Computed values

formula & space group & system & theory & remark & result \\
\hline
Ca3Sc3ZnS8 & R-3m & neutral Zn-on-Sc antisite, 60-atom cell & hybrid DFT (HSE06) & doubtful & density of electronic states g(E) within roughly 0.4 eV on either side of the Fermi level 0.205 states/eV per atom \\
Ga3 Ru1 Tb1 & Pm-3m & - & DFT (PBEsol) & - & density of electronic states g(E) within roughly 0.4 eV on either side of the Fermi level 1.225 states/eV per atom; spin polarization around the Fermi energy -68.00 %; largest atomic spin magnetic moment 5.904 μB \\
O4 Ta1 W1 & Cm & - & r2SCAN+D3(BJ) & doubtful: the average over energy may be far from the value at the Fermi level itself, and can even change the other way & density of electronic states g(E) within roughly 0.4 eV on either side of the Fermi level 0.367 states/eV per atom \\
MgPd2Zn & I4/mmm & neutral Zn vacancy, 32-atom cell & MS0 & - & density of electronic states g(E) within roughly 0.4 eV on either side of the Fermi level 0.241 states/eV per atom \\
Ba3 Ga5 & P6$_{3}$/mmc & neutral barium vacancy (V$_\text{Ba}$) (18-fold site), 32-atom cell & DFT (PBEsol) & - & density of electronic states g(E) within roughly 0.4 eV on either side of the Fermi level 0.446 states/eV per atom \\
B5 Cu3 Pt9 & P-62m & neutral copper vacancy (V$_\text{Cu}$), 34-atom cell & DFT (PBEsol) & - & density of electronic states g(E) within roughly 0.4 eV on either side of the Fermi level 0.268 states/eV per atom \\
W3VS5Se3 & P3m1 & - & DFT (LDA) & - & density of electronic states g(E) within roughly 0.4 eV on either side of the Fermi level 0.218 states/eV per atom; spin polarization around the Fermi energy -4.71 %; largest atomic spin magnetic moment 0.530 μB \\
SrCo2Al9 & P6/mmm & - & hybrid DFT (HSE06) & - & density of electronic states g(E) within roughly 0.4 eV on either side of the Fermi level 0.133 states/eV per atom \\